First-principles data

crystal & symmetry & system & method & remark & result \\
\hline
HgMnC$_{4}$N$_{4}$S$_{4}$ & P1, No. 1 & neutral antisite C on the N sublattice, 28-atom cell & DFT-PBEsol & doubtful: it relaxed to a cell whose proportions differ from the given one's by over 8% & net spin magnetisation per cell 9 μB; max. atomic spin moment m$_{s}$ 3.860 μB \\
ordered Ga$_{0.25}$Al$_{0.75}$P$_{0.5}$As$_{0.5}$ & P$\bar{4}$m2, No. 115 & Ge-for-Al substitution (next to 4 As), 1 in 12 & DFT-HSE06 & - & ΔE$_{sub}$ 2.15 eV \\
Cd3Zn3SeTe5 & P1 & - & DFT-r2SCAN & - & a 4.420 angstrom; lattice parameter b 7.681 angstrom; c-axis lattice parameter 11.74 angstrom \\
Ag$_{7}$Pd$_{2}$ & P$\bar{6}$2m, No. 189 & Cd-for-Ag substitution (13-fold site), 1 in 21 & SOGGA & - & DOS within ~0.4 eV of E$_{F}$ 0.331 states/eV per atom \\